Compound  Symmetry  Case  Functional  Remark  Initial-state Ge 2p binding-energy shift from the perfect crystal (one atom 4.5 Å from the defect's centre) [eV]  Initial-state Ge 2p binding-energy shift from the perfect crystal (one atom 4.8 Å from the defect's centre, the lower in value of 2 sorts there) [eV]  Initial-state Ge 2p binding-energy shift from the perfect crystal (one atom 4.8 Å from the defect's centre, the higher in value of 2 sorts there) [eV]  Initial-state O 1s binding-energy shift from the perfect crystal (one atom 4.8 Å from the defect's centre) [eV]  Initial-state O 1s binding-energy shift from the perfect crystal (one atom 6.1 Å from the defect's centre) [eV]
α-quartz GeO2  P3121  F on O's site next to Hf on Ge's site, charge +1  r²SCAN  such values missed their lab check  1.34  0.83  0.93  0.81  1.01